First-principles data

With DFT (PBEsol), we obtain for TaLaO₂S₂ (space group R-3m) an enthalpy of formation of -1.9 eV per atom.
With MS2, we obtain for Sn2Sb2Te5 (space group P-1) (P-1 order with 39% unlike pairs) (remark: doubtful: it includes the strain energy of another functional's geometry) an enthalpy of formation of -0.2 eV per atom.
Calculations on LaOBiSe₂ (space group P4/nmm) with r2SCAN+rVV10 yield an enthalpy of formation of -1.9 eV per atom.
Calculations on Cs2SnBrI5 (space group I4mm) with DFT (PBE) (remark: doubtful: it includes the strain energy of another functional's geometry) yield an enthalpy of formation of -1.1 eV per atom.
With AM05, we obtain for PbSnO3 (space group P4mm) (remark: doubtful: it includes the strain energy of another functional's geometry) an enthalpy of formation of -1.4 eV per atom.
Calculations on Sn₂GeSiO₈ (space group C2) with rSCAN (remark: doubtful: it includes the strain energy of another functional's geometry) yield an enthalpy of formation of -1.9 eV per atom.
Calculations on MoRu2Al (space group Fm-3m) with PET-MAD-S 1.6 (machine-learned potential) yield an enthalpy of formation of -0.4 eV per atom.
Calculations on AlB₂N₃ (space group Cmcm) with PET-MAD-S 1.6 (machine-learned potential) (remark: doubtful: it includes the strain energy of another functional's geometry) yield an enthalpy of formation of -1.1 eV per atom.
With r2SCAN meta-GGA, we obtain for In2Ga2P3Sb (space group Cm) (remark: doubtful: it includes the strain energy of another functional's geometry) an enthalpy of formation of -0.3 eV per atom.
With RPBE, we obtain for IrCo₂Si₆ (space group Immm) (remark: doubtful: it includes the strain energy of another functional's geometry) an enthalpy of formation of -0.4 eV per atom.
Calculations on Hg3Bi2 (space group Pn-3m) with DFT-LDA yield an enthalpy of formation of 0.2 eV per atom.
With DFT (PBE), we obtain for Cd2SnZnO4 (space group P4mm) an enthalpy of formation of -0.9 eV per atom.
Calculations on Al₄PtAu (space group Cccm) with revPBE (remark: doubtful: it includes the strain energy of another functional's geometry) yield an enthalpy of formation of -0.4 eV per atom.
With DFT (PBE), we obtain for SnHfO₄ (space group Cmmm) an enthalpy of formation of -2.6 eV per atom.
Calculations on Pt₄Gd₃Ge₄ (space group I-43m) with PBE+U yield an enthalpy of formation of -0.8 eV per atom.
Calculations on BiPd₂SrP (space group I4mm) with r2SCAN meta-GGA yield an enthalpy of formation of -0.7 eV per atom.